Simulation summary

PBE0-D3(BJ)/SMD//B3LYP-D4 run on aqueous-phase Si–Cl cleavage through HF attack on a Si(SiH3)3–Cl cluster representing silicon after halogen etching, with 1 more explicit water and 1 M etchant, adduct-forming associative path (remark: this method missed its lab check; in ωB97M-V/SMD it lies below a neighboring minimum, so is no barrier from that side) finished: Gibbs energy of the first transition state relative to the separated reactants (Si-F forms and H transfer, 25 °C) = 48.6 kJ/mol
r²SCAN run on Al3Pt2 in P-3m1, freestanding (10-10) thin film (t = 2.99 nm), 25-atomic-layer slab, Al termination on both surfaces, 300 K, current ∥ [1-210], atomic-sphere projection finished: share of the ballistic conductance (layer 7 from the top, Al) = 0.9 %, share of the ballistic conductance (layer 8 from the top, Al/Pt) = 6.2 %, share of the ballistic conductance (layer 9 from the top, Al/Pt) = 6.0 %, share of the ballistic conductance (layer 10 from the top, Al) = 0.9 %, share of the ballistic conductance (layer 11 from the top, Al/Pt) = 6.2 %, share of the ballistic conductance (layer 12 from the top, Al/Pt) = 6.3 %
HSE06 run on an O vacancy with added H near the interface of SiO2 on the polar faces of 4H-SiC, 3.1 Å into the amorphous SiO2 from interface 1, the Si face, (0001), of 4H-SiC against SiO2 (remark: one site in one model; its rebonding leaves an atom further out short of a bond) finished: net spin moment (charge state -1) = 0.00 μB, length of the H atom's shortest bond, to Si (charge state -1) = 1.456 Å, intrinsic atomic orbital (IAO) charge of the H atom (charge state -1) = -0.16 e
rev-vdW-DF2 run on HCO(ads) on I-precovered Mo(321) with an I areal density of 5.4 × 10^14 cm⁻², 1.11 nm² of surface per periodic cell finished: net Bader charge on the adsorbate = -1.14 e, work function change on adsorption = 0.12 eV, highest harmonic wavenumber of the adsorbate = 2948 cm-1